Computed values

Compound	Case	Method	Remark	Result
Si(111), with one F on each top Si atom	etch step (*Si)2SiF2 + F(g) → (*Si)SiF3 + *Si• (F• breaking the Si-Si back bond; once the site has reacted with 1 F2), 1.15 nm² cell	HSE06-D3(BJ)//r²SCAN+rVV10 with a ωB97M-V cluster correction	not checked against measurements; an adsorbed atom starts beneath the surface; the path was followed in a higher electronic state	reaction energy (from the separated reactants to the product) -4.19 eV
the reaction CH3CH* → CH3C* + H* on Mo(321)	-	optB88-vdW//rev-vdW-DF2	not checked against measurements	reaction energy (each species adsorbed separately) -0.78 eV
the reaction CH3C(C)C* → CH3CC* + C* on Ir(111)	-	optB88-vdW//rev-vdW-DF2	not checked against measurements	reaction energy (each species adsorbed separately) 0.10 eV
elementary step CH$_{3}$C(CH)C(CH)CH$_{3}$* + O* → CH$_{3}$C(C)C(CH)CH$_{3}$* + OH* on Ru(10$\bar{1}$1)	-	optB88-vdW//rev-vdW-DF2	not checked against measurements	reaction energy (each species adsorbed separately) -0.04 eV